DFT results

PBEsol+D3(BJ)+SOC predicts that LiGeSi (11$\bar{2}$0) (R3m) (slab thickness = 7.7 Å) has a density of states within about 0.2 eV of the Fermi energy of 0.221 states/eV per atom.